Computed values

Within PET-OMat-S (machine-learned potential), the (010) surface of Sr2CN2Cl2 in C2/m (8.5 Å film) is found to have a surface energy of 0.40 J/m².

thortveitite-type cadmium pyroarsenate was studied in DFT-PBEsol (remark: doubtful: it includes the strain energy of another functional's geometry), where its energy of formation equals -1.27 eV per atom.

A (010) slab of VWO4 in No. 65 (3.4 Å thick film) was studied in DFT-PBE, where its net moment equals 0.44 μB per atom.

Within PET-OMat-S (machine-learned potential), Hf4AuZn in C2/m is found to have a bulk modulus of 117 GPa.

Within DFT-PBEsol, Ga2Ta6ZnBe in No. 38 is found to have an energy of formation of -0.20 eV per atom.

The (10-10) surface of BaCP2 in R-3m (7.5 Å film) was studied in DFT-PBEsol, where its mean distance to the nearest neighbour equals 1.988 Å, its distance between the film's outermost nuclei equals 7.799 Å and its shortest distance between two atoms equals 1.627 Å.

Mo2Ti in No. 11 was studied in DFT-PBEsol, where its volume equals 15.4 Å³ per atom.

Neutral V_Cd in HgCdI4 in No. 115 (vs. pure elements, 24 atoms/cell) was studied in PET-MAD-S 1.6+D3(BJ) (machine-learned potential), where its defect formation energy equals 3.35 eV.

A (010) slab of AlGaP2 in No. 26 (13.3 Å thick film) was studied in PBE+D3, where its ionization potential equals 5.43 eV.

Within DFT-PBE, a (001) slab of TiWO4 in No. 14 (9.8 Å thick film) (remark: doubtful: it includes the strain energy of another functional's geometry) is found to have a surface energy of 0.78 J/m².

Neutral Mo_Se in Mo2S2SeTe in No. 156 (24 atoms per supercell) was studied in rev-vdW-DF2, where its mean outward shift of the defect site's first shell of neighbours equals -0.055 Å and its largest shift of a host atom equals 0.060 Å.

Al8C3Si2Ge in No. 8 was studied in DFT-PBE, where its volume equals 16.1 Å³ per atom.

A (110) slab of NiPtCoRu in No. 99 (7.4 Å thick film) was studied in DFT-r2SCAN (remark: doubtful), where its work function equals 4.98 eV.

A film with its surfaces parallel to the (010) planes of Cu2Ni (thickness ~7 Å, Ag replacing the outermost Cu atoms) was studied in DFT-PBE, where its largest spin moment on one atom equals 0.218 μB.

Within WC, the (110) surface of chalcopyrite BeSiAs2 in I-42d (3.8 Å film) is found to have a theoretical smallest direct gap of 1.449 eV.

Within DFT-PBE, Bi4Tl2RbCsO8 in No. 5 (remark: doubtful) is found to have a hole mass (harmonic mean over directions) of 2.019 m_e.